Computed values

crystal & space group & functional & result \\
\hline
monoclinic La$_{8}$Se$_{3}$O & Cm, no. 8 & DFT (r2SCAN) & density ρ 5.744 g cm⁻³; nearest-neighbor distance averaged over all atoms 2.818 Å; length of lattice vector a 27.39 Å; b-axis lattice constant 4.066 Å; lattice parameter c 7.303 Å; angle β between the conventional lattice vectors a and c 104.2 ° \\
rhombohedral Cd$_{3}$Mg$_{2}$S$_{2}$Se$_{3}$ & R3m, no. 160 & DFT (r2SCAN) & density ρ 4.326 g cm⁻³; nearest-neighbor distance averaged over all atoms 2.546 Å; length of lattice vector a 4.207 Å; lattice parameter c 51.61 Å; average Cd-site bond length (4 nearest neighbors) 2.606 Å \\
monoclinic ZnPb$_{2}$Se$_{3}$ & Cc, no. 9 & hybrid DFT (HSE06) & density ρ 6.576 g cm⁻³; nearest-neighbor distance averaged over all atoms 2.594 Å; length of lattice vector a 9.328 Å; b-axis lattice constant 12.61 Å; lattice parameter c 7.052 Å; angle β between the conventional lattice vectors a and c 119.2 ° \\
orthorhombic MoZrTa$_{2}$C$_{4}$ & Pmmm, no. 47 & DFT (r2SCAN) & density ρ 10.94 g cm⁻³; nearest-neighbor distance averaged over all atoms 2.219 Å; length of lattice vector a 3.170 Å; b-axis lattice constant 4.503 Å; lattice parameter c 6.351 Å; average Ta-site bond length (6 nearest neighbors) 2.246 Å \\